formula	space group	theory	remark	result
Pb<sub>2</sub>P<sub>3</sub>O<sub>10</sub>	Cm, no. 8	DFT-r2SCAN	-	mean interband ε″ (800–2500 nm) 2.0
CsZnPuSe<sub>3</sub>	Cmcm, no. 63	r²SCAN+rVV10	-	m<sub>e</sub>* along c 1.9 mₑ; effective mass of electrons along the crystallographic a axis 5.6 mₑ
SrAg<sub>5</sub>Te<sub>4</sub>	Immm, no. 71	r²SCAN+rVV10	-	average Bader charge of Ag 0.16 e; average Bader charge of Sr 1.45 e; average Bader charge of Te -0.56 e
Hf<sub>2</sub>ZrC<sub>3</sub>	P-3m1, no. 164	DFT-HSE06	-	calculated bandgap 0.00 eV
La6Bi2Sb3Se	C2/m	r²SCAN+rVV10	metallic, and in good metals electrons carry most of the heat	Pugh ratio (K/G) 1.74; longitudinal sound velocity v<sub>L</sub> 3.87 km s⁻¹; transverse acoustic velocity 2.21 km s⁻¹; Debye velocity 2.46 km s⁻¹; Debye temperature θ<sub>D</sub> 225 K; lower limit of lattice thermal conductivity 0.44 W m-1 K-1
C<sub>13</sub>H<sub>19</sub>NO<sub>5</sub>	P2<sub>1</sub>, no. 4	r²SCAN+rVV10	-	effective mass of electrons along the crystallographic b axis 2.4 mₑ; electron effective mass in a direction tilted 2 degrees from the a axis 8.7 mₑ
C<sub>15</sub>H<sub>12</sub>ClNO<sub>2</sub>	C2, no. 5	r²SCAN+rVV10	-	Cl quadrupolar coupling constant C<sub>Q</sub> (absolute value) 69.0 MHz; highest Cl NQR frequency 34.6 MHz
PtAt2Br2	Cmmm	DFT-r2SCAN	-	r2SCAN band gap without spin-orbit coupling 0.24 eV
W<sub>2</sub>Mo<sub>5</sub>	R-3m, no. 166	DFT-r2SCAN	-	average Bader charge of W -0.18 e; average Bader charge of Mo 0.07 e
BaAl2Se2S2	Cccm	r²SCAN+rVV10	-	dE_g/dP -29.3 meV/GPa; calculated band gap volume deformation potential 1.03 eV; calculated direct band gap deformation potential ∂E<sub>g</sub>,dir/∂ln V 1.03 eV; inverse volume compressibility 35.0 GPa
Sr<sub>2</sub>Pt<sub>6</sub>BSb	R-3m, no. 166	DFT-r2SCAN	-	R(450 nm) 51 %; R(550 nm) 59 %; R(633 nm) 61 %; R(650 nm) 62 %
BaSrTiS4	P21/m	DFT-HSE06	-	calculated bandgap 3.13 eV